Computed values

According to HSE06, a neutral tellurium-on-titanium antisite defect (Te$_{\mathrm{Ti}}$) (7-fold site) in Te3 Ti2 [R-3] (30-atom simulation cell) has a density of states N(E) averaged over approximately E$_{F}$ ± 0.4 eV of 0.544 states/eV per atom. According to GGA-PBEsol, Cu1 Pd2 Sc3 [P-3m1] has a density of states N(E) averaged over approximately E$_{F}$ ± 0.4 eV of 0.739 states/eV per atom. At the GGA-PBEsol level, a (110)-oriented surface of Au5 Cu4 Ge1 [P4/mmm] (8.8 Å slab) (remark: doubtful) shows a density of states N(E) averaged over approximately E$_{F}$ ± 0.2 eV of 0.298 states/eV per atom. According to r²SCAN, Ta substituting for V in Hf2VN3 [P-3m1] (1 in 4) (remark: doubtful) has a unit-cell parameter a of 3.147 Å, a lattice constant c of 7.580 Å, a ⟨d⟩ from the doped site to its 6 NNs of 2.165 Å and a volume change per atom of 1.325 %. At the MACE-MPA-0 (machine-learned potential) level, a (010)-oriented surface of Ca2 In1 Zn3 [Cm] (4.5 Å slab) shows a surface energy σ of 0.75 J/m². At the GGA-PBEsol level, B1 Cl2 O3 Rb1 Zn2 [R32] shows a c$_{13}$ of 19.00 GPa, a c$_{33}$ of 26.82 GPa, a c$_{44}$ of 7.36 GPa and a ν$_{H}$ of 0.312. According to r²SCAN, a neutral interstitial nitrogen atom (N$_{\mathrm{i}}$) in Ta1 W1 [P-1] (32-atom simulation cell) has a maximum host-atom displacement of 0.313 Å. According to rev-vdW-DF2, a (10-10)-oriented surface of Au5 Ba1 [P6/mmm] (8.0 Å slab) (remark: doubtful: it includes the strain energy of another functional's geometry) has a surface energy σ of 1.13 J/m².